Calculated properties

| compound | system | method | remark | maximum total ionisation cross section by electron impact [Å²] | electron energy at the ionization cross section maximum [eV] |
|---|---|---|---|---|---|
| gaseous SbO(OH)2 | name: dihydroxooxoantimony | binary-encounter-Bethe (BEB) theory on Hartree-Fock orbitals with an ωB97M-V threshold | not checked against measurements | 8.15 | 88 |